Computed values

[r2SCAN+rVV10] Na2US3 [C2/m, #12]: calculated band gap E_g = 0.0 eV
[r2SCAN+rVV10] Cs2ZnSi2As4 [P42/mcm, #132]: net magnetization = 0.0 μ_B/atom